Q: What does HSE give for tungsten on gallium's site with extra hydrogen near the interface of amorphous SiO2 on amorphous InGaZnO4, model 2 (2.5 Å deep in a-InGaZnO4, measured from interface 1) (remark: one site in one model)?
A: The total spin moment in charge state 0 is 0.00 μB.

Task: estimate the HSE result for oxygen vacancy with incorporated fluorine near the interface between amorphous Al2O3 and the amorphous InGaZnO4 beneath it (5.1 Å deep in a-Al2O3, measured from interface 1) (remark: one site in one model).
Answer: total spin moment in charge state +1 0.00 μB, shortest bond length of the F atom, to Al, charge state +1 1.786 angstrom and IAO charge of the F atom, charge state +1 -0.47 e

Q: What does HSE give for interstitial carbon near the interfaces of SiO2 on the polar basal faces of 4H-SiC (6.1 Å into the 4H-SiC from interface 2, the C face, (000-1), of 4H-SiC against SiO2, bonded to 1 C + 2 Si at charge +2, bonded to 4 Si at charge -2) (remark: one site in one model)?
A: The total spin moment in charge state +2 is 0.00 μB, the nearest-neighbor distance of the C atom, to C, charge state +2 is 1.251 angstrom and the IAO charge of the C atom, charge state +2 is -0.28 e.

Q: What does HSE give for interstitial O near the interface of SiO2 on Si(001) under 1.5% biaxial compression (0.1 Å into the Si from interface 1, bonded to 2 Si at charge 0, bonded to 2 Si at charge -2) (remark: one site in one model)?
A: The total spin moment in charge state 0 is 0.00 μB, the shortest bond length of the O atom, to Si, charge state 0 is 1.616 angstrom and the IAO charge of the O atom, charge state 0 is -0.90 e.